## Pd2SnTm (Fm-3m, cubic)
r2SCAN meta-GGA results
average net Bader charge per Tm atom: 1.65 e
average net Bader charge per Pd atom: -0.86 e
average net Bader charge per Sn atom: 0.07 e

## Na5ErMo4O16 (I41/a)
r2SCAN meta-GGA results
nearest-neighbour Mo–O distance: 1.74 Å
nearest-neighbour Na–O distance: 2.29 Å
nearest-neighbour Er–O distance: 2.34 Å